Calculated properties

| crystal | space group | method | basal-plane hole effective mass [m_0] |
|---|---|---|---|
| Ba3Bi2Te2S4 | R-3m | r2SCAN+rVV10 | 0.82 |